First-principles data

CuGaO₂ containing 10^19.65 Mg atoms/cm³, grown at 600 °C, anion richness 0.6 (0 = anion-poor, 1 = anion-rich) and copper share 1 by our DFT code (r2SCAN) (remark: an upper limit) → log10 of the compensating charge per cm³ 12
4H polytype of SiC containing 10^16.2 Al dopant atoms/cm³ after 1400 °C growth in a 10^−4 bar hydrogen ambient with anion share 0.9 followed by annealing at 1250 °C by VASP (PBEsol) (remark: hydrogen from H2 or its compound with the anion, whichever gives it the lower chemical potential; an upper limit) → log10 of the compensating charge per cm³ 12
Cu₂O (dopant: N, doping density: 10^18/cm³, growth: 450 °C at anion share 0.4) by our DFT code (r2SCAN) (remark: an upper limit) → log10 of the compensating charge per cm³ 12
crystal of AlN with magnesium doping of 10^16.5 per cm³, thermally annealed at 800 °C following 950 °C growth at anion share 0.8 under hydrogen at 10^−1 bar by our DFT code (r2SCAN) (remark: hydrogen from H2 or its compound with the anion, whichever gives it the lower chemical potential; an upper limit) → log10 of the compensating charge per cm³ 12